MgNi<sub>2</sub>O<sub>3</sub> (P-3m1), (0001) in-plane biaxial strain of -3%, no out-of-plane cell relaxation | DFT-PBEsol | net spin moment 0.67 Bohr magnetons per atom
Ga<sub>2</sub>MnO<sub>5</sub> (Cmcm) | DFT-r2SCAN | net spin moment 0.38 Bohr magnetons per atom
NaMnVO<sub>4</sub> (Pnma) | DFT-r2SCAN | net spin moment 0.00 Bohr magnetons per atom
MnFe<sub>4</sub>Ni<sub>11</sub> (Cm), ε<sub>biax</sub> = +1.2% in the (010) plane | DFT-PBE | net spin moment 1.32 Bohr magnetons per atom
Mn<sub>4</sub>Fe<sub>8</sub>GeSi<sub>3</sub> (R3m) | DFT-PBE | net spin moment 0.39 Bohr magnetons per atom
LaTiAl2O6 (R32) | DFT-PBE | net spin moment 0.10 Bohr magnetons per atom
CuFeOS (P3m1), cell parameters taken from CuFeOSe | DFT-r2SCAN | net spin moment 1.12 Bohr magnetons per atom
CoSi (Pmmn) | DFT-r2SCAN | net spin moment 0.31 Bohr magnetons per atom
MnSe (Cmc2<sub>1</sub>), ε_[010] = +2%, uniaxial | PBE+U | net spin moment 0.00 Bohr magnetons per atom
KMn<sub>4</sub>Sn<sub>2</sub> (I4/mcm) | DFT-PBE | net spin moment 0.00 Bohr magnetons per atom
GdLaPd<sub>4</sub> (F-43m), ε<sub>biax</sub> = +2% in the (001) plane | DFT (LDA) | net spin moment 1.16 Bohr magnetons per atom
Li<sub>2</sub>NiTiS<sub>4</sub> (P2/m), ε_[001] = -2%, uniaxial | DFT-PBEsol | net spin moment 0.10 Bohr magnetons per atom
Sr<sub>2</sub>MnCoO<sub>6</sub> (P4/mmm), ε<sub>biax</sub> = -1.6% in the (100) plane | DFT (LDA) | net spin moment 0.46 Bohr magnetons per atom
VWTi<sub>2</sub>O<sub>8</sub> (Pmmm), cell parameters taken from HfWTi<sub>2</sub>O<sub>8</sub> | DFT (LDA) | net spin moment 0.14 Bohr magnetons per atom
NbFeCo3Cu3 (P-4m2), -3.6% uniaxial strain along [001], other dimensions held | DFT-PBEsol | net spin moment 0.56 Bohr magnetons per atom
CrCl<sub>3</sub>, two-dimensional crystal, biaxial in-plane strain ε = -1.5% | DFT (LDA) | net spin moment 0.75 Bohr magnetons per atom
IrCo (Pm) | DFT-PBE | net spin moment 0.86 Bohr magnetons per atom
GeReS<sub>2</sub>Se<sub>2</sub> (P3m1), cell parameters taken from SnReS<sub>2</sub>Se<sub>2</sub> | rev-vdW-DF2 | net spin moment 0.13 Bohr magnetons per atom
Cu<sub>2</sub>FeSnS<sub>4</sub> (Fmm2), ε_[100] = +1%, uniaxial | DFT-PBEsol | net spin moment 0.00 Bohr magnetons per atom
Fe<sub>2</sub>Co<sub>3</sub>Pt<sub>3</sub> (P4mm) | MS2 | net spin moment 1.53 Bohr magnetons per atom
ZnTiSn (P63/mmc) | DFT-PBE | net spin moment 0.28 Bohr magnetons per atom
InFeMo<sub>2</sub>O<sub>8</sub> (P1) | PBE+U | net spin moment 0.42 Bohr magnetons per atom
Mg<sub>3</sub>B<sub>2</sub>VO<sub>8</sub> (Pmc2<sub>1</sub>) | DFT-r2SCAN | net spin moment 0.07 Bohr magnetons per atom
Li<sub>2</sub>MnCoAs<sub>2</sub> (P-4m2), (001) in-plane biaxial strain of +2.4%, no out-of-plane cell relaxation | DFT-PBEsol (remark: doubtful) | net spin moment 0.24 Bohr magnetons per atom
YScV<sub>2</sub>O<sub>6</sub> (P-3m1), FM state | WC | net spin moment 0.32 Bohr magnetons per atom
HfCr<sub>2</sub>Pd<sub>9</sub> (I4/mmm) | DFT-PBE | net spin moment 0.00 Bohr magnetons per atom
CrVSe<sub>4</sub> (Imma) | DFT-r2SCAN | net spin moment 0.57 Bohr magnetons per atom
Mo3FeN4 (P2/m) | RPBE | net spin moment 0.37 Bohr magnetons per atom
LiCuFeO<sub>2</sub> (Pnma) | DFT-r2SCAN | net spin moment 0.00 Bohr magnetons per atom
RuNi2Cd (Fm-3m) | MS2 | net spin moment 0.59 Bohr magnetons per atom
CoNiAl2 (P4/mmm), +3% biaxial strain in the (001) plane | DFT-PBEsol | net spin moment 0.12 Bohr magnetons per atom
SrMn2Al2O7 (C2/c) | PBE+U | net spin moment 0.67 Bohr magnetons per atom